Calculated properties

| compound | case | method | remark | result |
|---|---|---|---|---|
| amorphous SiO2 with 4.1 OH per nm² | band of the bend of OH bonded to Si (mixed with the motion of the slab's own bonds; antisymmetric Si-O stretch of OH bonded to Si; the 2nd highest in wavenumber of 4 such; 2 modes per cell), 1.5 nm² cell | r2SCAN+rVV10 | not checked against measurements; one small patch, and a learned potential made the glass | IIR per cell (E ⊥ surface) 8.5 km/mol |
| hydroxylated α-Al2O3(0001) slab bearing 15.3 bridging OH per square nanometer of surface | band of the O-H stretch of OH bonded to two Al (the higher in wavenumber of 2 such; 3 modes per cell) at the reacting site before the step O-H* + SiCl4 → O-SiCl3* + HCl, A_cell = 1.4 nm² | rev-vdW-DF2 | not checked against measurements | IIR per cell (E ⊥ surface) 30 km/mol |
| hydroxylated monoclinic HfO2(-111), with 2.3 terminal OH and 2.3 bridging OH per nm² | band of the torsion of OH bonded to Hf (the lower in wavenumber of 2 such; one mode per cell) at the reacting site after the step O-H* + HfI4 → O-HfI3* + HI, 1.3 nm² cell | PBEsol | not checked against measurements; the product may have lower forms; less sure, as it couples to atoms that were held | IIR per cell (E ⊥ surface) 3.7 km/mol |
| otherwise H-terminated Ge(110) | band of the Ge-Si stretch of SiH3 bonded to Ge (one mode per cell) at the reacting site after the step SiH4(g) → SiH3* + H* (at two bonded surface atoms (bare Ge and bare Ge)), A_cell = 1.4 nm² | r2SCAN+rVV10 | not checked against measurements; this method's intensities are noisy on Si and Ge, and weak ones by twofold or more; the product may have lower forms | IIR per cell (E ⊥ surface) 0.0 km/mol |
| hydroxylated tetragonal SrTiO3(001), SrO-ended, with 3.3 OH that bridge two Sr and 3.3 lattice OH per nm² | band of the bend of OH bonded to two Sr (mixed with the skeletal bend at OH bonded to two Sr and Ti; 5 modes per cell), A_cell = 1.2 nm² | r2SCAN+rVV10 | not checked against measurements; the real surface's full reconstruction is left out | IIR per cell (E ⊥ surface) 0.1 km/mol |
| otherwise H-terminated Si(110) | band of the Si-H stretch of SiH bonded to three Si (one mode per cell) at the reacting site after the step SiH3* → SiH* + H2(g) (at two bonded surface atoms (Si-SiH3 and Si-H)), A_cell = 1.3 nm² | rev-vdW-DF2 | not checked against measurements; the product may have lower forms | IIR per cell (E ⊥ surface) 5.3 km/mol |
| β-Si3N4(0001) with 6.0 NH2/nm² and 6.0 NH/nm² | band of the scissor of NH2 bonded to two Si (one mode per cell) at the reacting site before the step N-MoF5* + NH3 → N-MoF4(NH2)* + HF (earlier: MoF6 binds at N-H and loses F as HF; one surface proton had also moved), A_cell = 1.5 nm² | PBEsol | not checked against measurements | IIR per cell (E ⊥ surface) 11 km/mol |
| H-terminated 4H-SiC(0001) (one H per surface Si atom) | band of the rock of CH3 bonded to Si (the 2nd highest in wavenumber of 3 such; 2 modes per cell) at the reacting site after the step Si-H* + SiMe3(NMe2) → Si-SiMe3* + HNMe2, A_cell = 1.0 nm² | r2SCAN+rVV10 | not checked against measurements; the product may have lower forms | IIR per cell (E ⊥ surface) 0.0 km/mol |
| clean GaN(0001)-2×2 with Ga adatoms | band of the wag of H bonded to two Ga (one mode per cell) at the reacting site after the step H2O(g) → OH* + H* (at an adatom and the nearest rest atom (bare Ga and bare Ga)), A_cell = 1.0 nm² | PBEsol | not checked against measurements; the product may have lower forms; rough, from few k-points | integrated IR absorption intensity per cell, summed over both in-plane polarisations 110 km/mol |
| ZnO(10-10) (wurtzite, hydroxylated, terminal OH 3.0/nm², bridging OH 3.0/nm², H2O 3.0/nm²) | band of the bend of OH bonded to Zn (mixed with the torsion of OH2 bonded to Zn; 4 modes per cell), A_cell = 1.3 nm² | PBEsol | not checked against measurements; rough, from few k-points | integrated IR absorption intensity per cell, summed over both in-plane polarisations 310 km/mol |
| AlN(10-10) with 1 ML NH2 atop surface Al and 1 ML H atop surface N (one per site) | band of the rock of CH3 bonded to N (mixed with the Hf-N stretch of N bonded to two C and Hf; the 3rd highest in wavenumber of 3 such; one mode per cell) at the reacting site after the step N-H* + Hf(NMe2)4 → N-Hf(NMe2)3* + HNMe2, A_cell = 0.9 nm² | PBEsol | not checked against measurements; the product may have lower forms | IIR per cell (E ⊥ surface) 3.5 km/mol |
| hydroxylated bixbyite In2O3(111), with 3.4 bridging OH per nm² | band of the symmetric Si-C stretch of CH3 bonded to Si (one mode per cell) at the reacting site after the step O-H* + SiMe3(NMe2) → O-SiMe3* + HNMe2, 1.8 nm² cell | PBEsol | not checked against measurements; the product may have lower forms; rough, from few k-points | integrated IR absorption intensity per cell, summed over both in-plane polarisations 0.7 km/mol |